We ran r²SCAN0 on a neutral Rb vacancy (16-fold site) in Rb2NiAs2 [Cmcm] (30-atom cell) and found that its computed energy gap between occupied and unoccupied states is 2.115 eV, its total magnetization of the cell is 1 Bohr magnetons and its maximum local spin moment is 0.727 Bohr magnetons. We ran rMS-RPBEl on a (110) slab of Sc₃AgIn₂ [P4/mmm] (4.7 Å slab) and found that its density of electronic states g(E) within roughly 0.2 eV on either side of the Fermi level is 1.205 states/eV per atom. When cadmium-site vanadium (next to 4 Te) in ordered Mg₀.₅Cd₀.₅Se₀.₂₅Te₀.₇₅ [R3m] (site fraction 1/8) is calculated with GGA-PBEsol, the substitutional energy is 1.66 eV. When a (010) slab of VPd₆Cu₅ [Cmmm] (17.5 Å slab) is calculated with r²SCAN, the density of electronic states g(E) within roughly 0.2 eV on either side of the Fermi level is 0.509 states/eV per atom.